Within BEEF-vdW, Cu₃Sn (space group No. 59) is found to have a magnetization M of 0.00 μ_B/atom.
KNaTeO₃ (space group No. 147) was studied in r2SCAN, where its magnetization M equals 0.00 μ_B/atom.
Within r2SCAN, Hf₄N₅ (space group No. 12) is found to have a magnetization M of 0.00 μ_B/atom.
Within r2SCAN, CaSi2O5 (space group P-1) is found to have a magnetization M of 0.00 μ_B/atom.
Hf₃Te₂ (space group No. 139) was studied in rev-vdW-DF2, where its magnetization M equals 0.00 μ_B/atom.
Y₁₅ScAu₁₆ (space group No. 225) was studied in r2SCAN, where its magnetization M equals 0.00 μ_B/atom.
TiNi₆Sb (space group No. 123) was studied in r2SCAN, where its magnetization M equals 0.00 μ_B/atom.
LuBi₇Sb₈O₃₂ (space group No. 5) was studied in r2SCAN, where its magnetization M equals 0.00 μ_B/atom.
ZrBe8Sn7As16 (space group I-4) was studied in r2SCANh, where its magnetization M equals 0.00 μ_B/atom.
AgFeMo₂O₈ (space group No. 15) was studied in r2SCAN+rVV10, where its magnetization M equals 0.00 μ_B/atom.
Within r2SCAN, ZrSb (space group Cmcm) (remark: the magnetic order is undecided) is found to have a magnetization M of 0.06 μ_B/atom.
Within r2SCAN, Mg₂Ti₇O₁₅ (space group No. 11) is found to have a magnetization M of 0.08 μ_B/atom.
Within r2SCAN, YNiCu (space group No. 63) is found to have a magnetization M of 0.00 μ_B/atom.
Mg₂CdZnTe₄ (space group No. 121) was studied in r2SCAN+rVV10, where its magnetization M equals 0.00 μ_B/atom.
Nb3W2B6 (space group Cmmm) was studied in r2SCAN, where its magnetization M equals 0.00 μ_B/atom.
rocksalt titanium nitride (space group No. 225) was studied in PBEsol, where its magnetization M equals 0.00 μ_B/atom.